At the rev-vdW-DF2 level, interstitial Cr inside the layer in free-standing monolayer 2H-MoS2 shows a most stable charge with Fermi level in mid gap of 0.00 e.
According to dielectric-dependent range-separated hybrid r2SCAN, the Cl_Se defect in freestanding single-layer 2H-WSe$_{2}$ at +4% biaxial strain has a most stable charge with Fermi level in mid gap of 1 e, a highest stable charge of 1 e and a lowest stable charge of 0.00 e.
According to rev-vdW-DF2, an adatom of Pd on free-standing monolayer 2H-MoSe2 has a most stable charge with Fermi level in mid gap of 0.00 e.
According to rev-vdW-DF2, Cr on S's site in free-standing monolayer 2H-WS2 has a most stable charge with Fermi level in mid gap of 0.00 e.
At the dielectric-dependent range-separated hybrid r2SCAN level, the Pt adatom defect in free-standing monolayer MoTe$_{2}$ (2H phase) shows a most stable charge with Fermi level in mid gap of 0.00 e and an only stable charge of 0.00 e.
According to dielectric-dependent range-separated hybrid r2SCAN, free-standing h-BN monolayer with an Au adatom has a most stable charge with Fermi level in mid gap of 0.00 e, a highest stable charge of 1 e and a lowest stable charge of -1 e.
At the rev-vdW-DF2 level, N_S in a puckered SnS single layer without substrate shows a most stable charge with Fermi level in mid gap of -1 e.
According to r2SCAN+rVV10, molybdenum substituting for tungsten in a free-standing 2H Janus WSSe single layer has a most stable charge with Fermi level in mid gap of 0.00 e.